First-principles data

compound & space group & functional & result \\
\hline
Na$_2$O$_{15}$P$_3$SbTi$_2$ & P$\bar{1}$ & r2SCAN & K$_0$ 97 GPa \\
ordered Cd$_{0.5}$Zn$_{0.5}$Se$_{0.5}$S$_{0.5}$ & P222 & r2SCAN & formation energy from the elements -0.8 eV atom⁻¹ \\
Mg3AlSb2P & C2221 & r²SCAN+rVV10 & calculated band gap 0.9 eV \\
VWO$_5$ (vanadium tungsten oxide) & P4/n & r²SCAN+U+rVV10 & G-modulus 36 GPa; Young modulus 81 GPa \\